HSE06 gives InAl3Sb2P2 in P3m1 an average volume per atom of 26.0 Å^3/atom.